α-quartz SiO2(0001) with 9.7 geminal silanols per nm², etch step (*O)2Si(OH)2 + SF4(g) → (*O)2SiF(OH) + SF3(OH)(g) (SF4 replacing OH), 1.44 nm² cell
functional: transition-state theory on HSE06-D3(BJ)//r²SCAN+rVV10
remark: r2SCAN+rVV10 missed its lab check on barriers
log10(rate/s⁻¹) per free site, from the gas at 1 Torr and 25 °C: -12.8
log10(rate/s⁻¹) per free site, from the gas at 1 Torr and 250 °C: -7.2
log10(rate/s⁻¹) per free site, from the gas at 1 Torr and 600 °C: -4.1
log10 of the first-order rate constant in s⁻¹ for reaction of the adsorbed reactant at 25 °C: -5.4
log10 of the first-order rate constant in s⁻¹ for reaction of the adsorbed reactant at 250 °C: 1.6
log10 of the first-order rate constant in s⁻¹ for reaction of the adsorbed reactant at 600 °C: 5.3

Si(001)-(2×1):H surface with SB steps of the nonrebonded type, bare only at the reaction site, reaction SiHCl3(g) → SiCl3* + H* (dissociative adsorption) at two neighbouring atoms of a step's edge (bare Si and bare Si), 4.73 nm² cell
functional: transition-state theory on RPBE//r²SCAN+rVV10
remark: r2SCAN+rVV10 missed its lab check on barriers; a spin crossing wasn't calculated; its electronic state is in doubt
log10(rate/s⁻¹) per free site from the gas at 1 Torr, 400 °C: -5.4
log10(rate/s⁻¹) per free site from the gas at 1 Torr, 600 °C: -3.7
log10(rate/s⁻¹) per free site from the gas at 1 Torr, 800 °C: -2.6
log10(rate/s⁻¹) per free site from the gas at 1 Torr, 1000 °C: -1.8